DFT results

SG4 gives orthorhombic Ta<sub>4</sub>Mo<sub>2</sub>ZnGa<sub>3</sub> (Amm2) a calculated VBM–CBM gap of 0.00 eV.